Simulation summary

- Y6SnAs2Se3 (C2/m): r2SCAN+rVV10 ρλ along the worst axis 26.1 ×10⁻¹⁶ Ω m²